First-principles data

- rhombohedral Ba$_{2}$BiBr (R$\bar{3}$m): r2SCAN+rVV10 nearest-neighbour Ba–Bi distance 3.45 angstrom, nearest-neighbour Ba–Br distance 3.53 angstrom